{"compound": "AgCu₂Se₂", "space_group": "P3̄m1, No. 164", "method": "r²SCAN+rVV10", "450 nm reflectance [%]": 32, "550 nm reflectance [%]": 23, "633 nm reflectance [%]": 11, "650 nm reflectance [%]": 12}
{"compound": "AuSn₂Te", "space_group": "R3m, No. 160", "method": "r²SCAN+rVV10", "450 nm reflectance [%]": 69, "550 nm reflectance [%]": 73, "633 nm reflectance [%]": 74, "650 nm reflectance [%]": 74}
{"compound": "HfZn₅", "space_group": "Cmmm, No. 65", "method": "r2SCAN meta-GGA", "450 nm reflectance [%]": 48, "550 nm reflectance [%]": 51, "633 nm reflectance [%]": 58, "650 nm reflectance [%]": 59}
{"compound": "Sr2Au4Ga3Al", "space_group": "P-4m2", "method": "r2SCAN meta-GGA", "450 nm reflectance [%]": 66, "550 nm reflectance [%]": 70, "633 nm reflectance [%]": 66, "650 nm reflectance [%]": 65}